Simulation summary

monoclinic BeGeAsP in Cc, no. 9
functional: DFT (r2SCAN)
bulk modulus B0: 84 GPa

monoclinic K3NdAs2S8 in C2/c, no. 15
functional: hybrid DFT (HSE06)
remark: 4f levels left out
calculated minimum vertical gap between the valence and conduction bands: 2.90 eV
bandgap calculated with spin–orbit coupling (SOC): 2.75 eV

monoclinic MoO2 in P21/c, no spin
functional: r2SCAN0
calculated VBM–CBM gap: 0.62 eV

cubic triiron silicide (Fe3Si) in Fm-3m, no. 225
functional: DFT (r2SCAN)
enthalpy of formation: -0.20 eV/atom
experiment: formation enthalpy = -93.8 kJ/mol (298 K)

triclinic SbTeSe2 in P1, no. 1
functional: vdW-DF-cx
enthalpy of formation: -0.05 eV/atom

ScHfCN in R3m
functional: DFT (r2SCAN)
bulk modulus B0: 220 GPa

tetragonal sodium barium tantalum oxide Na2BaTa2O7 in I4/mmm, no. 139
functional: r2SCAN+rVV10
mass density: 6.72 g/cm^3
formation energy ΔEcp relative to the most competing phases: 36 meV per atom
crystal binding energy relative to isolated atoms: 6.38 eV/atom

orthorhombic potassium calcium bromide (KCaBr3) in Pnma, no. 62, (121) facet
functional: r2SCAN+rVV10
surface formation energy: 0.36 J/m2

orthorhombic Nb-Mo compound NbMo in Cmmm, no. 65, (010) facet
functional: RPBE
H adsorption energy (RPBE): -0.77 eV
N adsorption energy (RPBE): -1.62 eV
hydrogen adsorption energy minus nitrogen adsorption energy calculated with the RPBE functional: 0.85 eV

Ti3CoN in Cmcm
functional: DFT (r2SCAN)
mean atomic volume: 12.6 Å^3/atom

tetragonal Tm-Au compound TmAu4 in I4/m, no. 87, dilute Cu impurity
functional: DFT (r2SCAN)
solution energy of Cu: 0.32 eV
ΔH_sol(Cu) at saturation: 0.43 eV
volume change per Cu solute atom: -9.2 Å³
heat of solution at saturation minus that from the element: 0.11 eV

UMn2Ge2 in I4/mmm
functional: DFT (r2SCAN)
enthalpy of formation: -0.41 eV/atom

orthorhombic CuAlSeS in I212121, no. 24
functional: derived from HSE06, and from the study of doping limits (r2SCAN, against HSE06's band edges)
doping-limit window width: 1.55 eV

orthorhombic strontium digermanide
functional: DFT (r2SCAN)
mass density: 4.77 g/cm^3
formation energy ΔEcp relative to the most competing phases: 17 meV per atom
crystal binding energy relative to isolated atoms: 3.74 eV/atom

luzonite Ga3AlAs4 in P-43m, no. 215, substitutional titanium impurity at the gallium site
functional: the study of a defect in HSE06 (with r2SCAN's lattice and size correction)
donor level below the CBM (HSE06): 1.24 eV
defect acceptor charge transition level (CTL) relative to EV from the HSE06 hybrid functional: 1.35 eV
HSE06 depth of the defect's deepest level from the nearer band edge: 0.42 eV

orthorhombic Sc2TeS2 in Immm, no. 71
functional: evGW0
calculated VBM–CBM gap: 2.23 eV

trigonal iron germanide Fe5Ge in P-3m1, no. 164, fluorine interstitial
functional: DFT (r2SCAN)
remark: with a doubt in its output
F–host binding energy for a single guest atom: -0.32 eV

orthorhombic platinum silicide
functional: DFT (r2SCAN)
mass density: 12.29 g/cm^3
formation energy ΔEcp relative to the most competing phases: -32 meV per atom
crystal binding energy relative to isolated atoms: 5.86 eV/atom
density of states at the Fermi level: 0.22 per eV per atom
experiment: density = 12.4 g/cm³ (orthorhombic, 298 K)

hexagonal aluminum monoselenide (AlSe) in P63/mmc, no. 194
functional: r2SCAN+rVV10
interlayer sliding barrier: 1.11 meV Å⁻²
interlayer sliding barrier (at the harder gap if there are two): 1.11 meV Å⁻²

monoclinic P4O3S6 in P21/m, no. 11, substitutional tellurium impurity at the phosphorus site
functional: the study of a defect in HSE06 (with r2SCAN+rVV10's lattice and size correction)
donor level below the CBM (HSE06): 2.54 eV
defect acceptor charge transition level (CTL) relative to EV from the HSE06 hybrid functional: 2.42 eV
HSE06 depth of the defect's deepest level from the nearer band edge: 1.78 eV

Th2ZnGa3 in Fmmm
functional: DFT (r2SCAN)
enthalpy of formation: -0.66 eV/atom

tau-MnAl in P4/mmm, (100) surface
functional: DFT (r2SCAN)
workfunction: 4.11 eV

D023-ZrGa3 in I4/mmm
functional: DFT (r2SCAN)
average energy of a set of vacancies: 0.74 eV

cubic mercury cadmium telluride Hg3CdTe4 in P-43m, no. 215, (110) facet
functional: the study of adsorption in HSE06 (starting from r2SCAN+rVV10's structures)
O adsorption energy (HSE06): 2.32 eV

monoclinic WIn15Sb8P8 in C2, no. 5
functional: r2SCAN+rVV10
mass density: 5.53 g/cm^3
formation energy ΔEcp relative to the most competing phases: 130 meV per atom
crystal binding energy relative to isolated atoms: 3.24 eV/atom
density of states at the Fermi level: 0.06 per eV per atom

hexagonal BaZnOTe in P63mc, no. 186
functional: evGW0 from r2SCAN
minimum direct band gap (evGW0): 3.65 eV

orthorhombic gadolinium tungstate (Gd2W3O12) in Pbcn, no. 60, neutral vacant tungsten site, W-rich growth conditions
functional: DFT (r2SCAN)
formation enthalpy: 12.58 eV

triclinic strontium copper iron oxide Sr16Cu7FeO28 in P1, no. 1
functional: r2SCAN+U
remark: the magnetic order is undecided
magnetization M: 0.06 μB/atom

orthorhombic ScTeSe in Cmcm, no. 63
functional: r2SCAN+rVV10
G-modulus: 14 GPa
Young's modulus (Y): 38 GPa

rhombohedral gadolinium yttrium oxide Gd3YO6 in R-3, no. 148, (21-34) facet
functional: DFT (r2SCAN)
remark: about 0.3 eV less on a face of like energy
semilocal electron affinity χ = E_vac − EC: 0.77 eV
semilocal IP: 5.12 eV

pyrochlore Ca2Ir2O7
functional: r2SCAN+rVV10
maximum local moment m_max: 0.19 μB
magnetic polarization J: 0.08 T
magnitude of the spin polarisation P at the Fermi energy: 52 %
min(E_non-FM) − EFM: 4 meV per magnetic atom

C40 chromium disilicide
functional: DFT (r2SCAN)
mass density: 5.17 g/cm^3
crystal binding energy relative to isolated atoms: 4.52 eV/atom
experiment: density = 5 g/cm³ (300 K)